gaseous SiMe(OEt)3, name: triethoxy(methyl)silane by G0W0@ωB97X-D3(BJ)//ωB97X-D3(BJ) (remark: not checked against measurements) -> binding energy of occupied level 16 (counted from the highest, with levels of like energy grouped) 20.4 eV, binding energy of occupied level 17 (counted from the highest, with levels of like energy grouped) 20.8 eV, binding energy of occupied level 18 (counted from the highest, with levels of like energy grouped) 22.5 eV, binding energy of occupied level 19 (counted from the highest, with levels of like energy grouped) 24.1 eV, binding energy of occupied level 20 (counted from the highest, with levels of like energy grouped) 30.8 eV, binding energy of occupied level 21 (counted from the highest, with levels of like energy grouped) 31.5 eV